First-principles data

r²SCAN gives a H_i-La_Al pair in alpha-alumina a metastable transition level above valence band (+1/0) of 5.53 eV and a metastable transition level above valence band (0/-1) of 4.06 eV.

r²SCAN with HSE06 band edges gives F on S's site in ZnBe2S3 in Fdd2 (site 16b at 0.02 0.42 0.62) a zero phonon line (hole capture at charge -1) of 2.53 eV, a relaxation energy (hole capture at charge -1) of 0.72 eV, a mean phonon energy (hole capture at charge -1) of 36 meV, a lower bound on the Huang Rhys factor (hole capture at charge -1) of 19.8, a classical barrier to nonradiative capture (hole capture at charge -1) of 1.14 eV and an emission peak if radiative (hole capture at charge -1) of 1.81 eV.

r²SCAN predicts that the (111) surface plane of zinc aluminate spinel (top layer half a layer of Al, then Zn, from the bulk band edges) has an electron affinity of 0.0 eV.

r²SCAN with HSE06 band edges gives Sb_O in Ca3SbBO3 in #194 (remark: further charges may be stable) a transition level above valence band (+2/+1) of 0.46 eV, a transition level below conduction band (+2/+1) of 2.44 eV, a transition level above valence band (+1/-1) of 2.02 eV and a transition level below conduction band (+1/-1) of 0.88 eV.

HSE predicts that Na_i diffusion in anatase titanium dioxide (q=+1) has a migration barrier (in all three dimensions) of 0.49 eV.

HSE gives the (101) surface plane of MgScRhO4 in #74 (top layer half a layer of Sc, then Mg, from the bulk band edges) an electron affinity of 1.2 eV.

r²SCAN+U gives the (-111) surface plane of FeNbF6 in #2 (top layer F, then 2 F, from the bulk band edges) an ionization potential of 5.2 eV.

r²SCAN with HSE06 band edges predicts that Mg_In in indium gallium zinc oxide in #63 (remark: further charges may be stable) has a transition level above valence band (0/-1) of 1.09 eV and a transition level below conduction band (0/-1) of 1.65 eV.

r²SCAN gives the (001) surface plane of LuAP perovskite (top layer O, then 2 O and Lu) an outer atoms move out from slab middle (O) of -1.42 Å.

r²SCAN gives an O_i-S_O pair in baddeleyite-type hafnium oxide a binding energy (positive if they attract) (S_O(0) + O_i(-2) → S_O–O_i(-2)) of 0.50 eV.

HSE predicts that Ni on Sc's site in Y3ScO6 in Ia-3 has a transition level above valence band (-1/-2) of 4.68 eV and a transition level below conduction band (-1/-2) of 0.69 eV.

r²SCAN with HSE06 band edges predicts that As_Si in chalcopyrite cadmium silicon arsenide (in the growth environment that most promotes this defect) has a formation energy with Fermi level in mid gap of 0.84 eV.

r²SCAN+rVV10 gives a random solid solution of Hg0.733Pd0.267Se in #216 (remark: The cell didn't keep the structure that is given, since its atoms moved up to 1.4 Å from their sites and it was strained by 11%, so its values are those of a distorted form) a formation energy of -0.2 eV/atom.

r²SCAN gives the (110) surface plane of BaSrHfSnO6 in #216 (top layer half a layer of O, then BaSrHfSnO2, from the bulk band edges) an electron affinity of 1.8 eV.

r²SCAN with HSE06 band edges predicts that Fe_Sc in scheelite-type scandium vanadate (remark: further charges may be stable) has a transition level above valence band (+2/0) of 0.56 eV, a transition level below conduction band (+2/0) of 3.42 eV, a transition level above valence band (0/-1) of 2.74 eV and a transition level below conduction band (0/-1) of 1.23 eV.

r²SCAN predicts that the (311) surface plane of half-Heusler ErPtSb (top layer Pt, then Sb and, on the other side, top layer Er, then Sb) has a mean surface energy of 1.52 J/m² and a mean tensile surface stress averaged over directions of 0.5 N/m.

r²SCAN gives the (101) surface plane of Sr2CuFeO3S in #129 (top layer O, then Fe) a moment within spheres of topmost atoms (Fe) of 3.53 μB.

r²SCAN with HSE06 band edges gives S_Hg in HgBeS2 in #122 (in the growth environment that most promotes this defect) a formation energy with Fermi level at valence band top (charge +3) of 1.46 eV, a formation energy with Fermi level at valence band top (charge +2) of 0.85 eV, a formation energy with Fermi level at valence band top (charge +1) of 1.01 eV, a formation energy with Fermi level at valence band top (charge 0) of 1.66 eV, a formation energy with Fermi level at valence band top (charge -1) of 3.39 eV and a formation energy with Fermi level at valence band top (charge -2) of 5.40 eV.

r²SCAN gives neutral V_O in ZrNb3O6 in #148 (18f site at (0.02, 0.2, 0.67), O-rich conditions) a formation energy of 6.2 eV.

r²SCAN gives a self-trapped electron in Ge3O4 in P42/mbc a trapping energy of 0.01 eV, a level below conduction band of 1.60 eV and a distortion energy of 1.59 eV.

r²SCAN+rVV10 predicts that the (100) surface of AlNb4Te4Se4 in F-43m (ending in Te2Se over Se and, on the other side, ending in Te2Se2 over Nb) has a mean surface energy of 0.47 J/m² and a mean tensile surface stress averaged over directions of 1.1 N/m.

r²SCAN predicts that the (100) surface of C15 LuRh2 in Fd-3m (ending in half a plane of Lu over 2 Rh) has a tensile surface stress averaged over directions of 1.5 N/m.

r²SCAN gives neutral V_Ba in BaNb8O14 in #55 (under barium-rich conditions) a unrelaxed formation energy of 6.50 eV and a change of net moment of 1.9 μB.

r²SCAN with HSE06 band edges gives Al on Si's site in Cu3Ga3SiSe8 in P-4 a transition level above valence band (0/-1) of 0.09 eV and a transition level below conduction band (0/-1) of 1.90 eV.

r²SCAN+rVV10 with HSE06 band edges predicts that Er_Y in YMgAlSe4 in #74 (in the growth environment that most promotes this defect) has a formation energy with Fermi level at valence band top (charge 0) of 0.01 eV.

r²SCAN with HSE06 band edges predicts that V_Si in thortveitite-type yttrium disilicate (remark: further charges may be stable) has a transition level above valence band (-2/-4) of 3.59 eV and a transition level below conduction band (-2/-4) of 3.00 eV.

r²SCAN+rVV10 gives the (101) surface plane of AgIn3As2Te2 in #115 (top layer In, then As and Ag) a work function of 4.1 eV.

r²SCAN gives the (001) surface plane of Cu3In2GaSe6 in #5 (top layer CuInSe, then Se, from the bulk band edges) an electron affinity of 4.8 eV.

HSE gives the (001) surface plane of ordered Hf0.5Zr0.5O2 in #2 (top layer O, then O and Zr, from the bulk band edges) an electron affinity of 2.9 eV.

HSE predicts that the (010) surface plane of ordered Mg0.75Hg0.25S in #31 (top layer MgHgS2, then Mg2S2, from the bulk band edges) has an ionization potential of 7.1 eV.

r²SCAN gives a dilute Cu impurity in aluminum in #225 (remark: it replaces Al) a heat of solution from its element of -0.11 eV, a heat of solution at saturation of 0.52 eV, a change of volume of -5.4 Å³ per solute atom and a strongest binding with a neighbouring vacancy of 0.02 eV.

r²SCAN+rVV10 predicts that CoTa2Se6 in P-1 has a volume of 22 Å³/atom.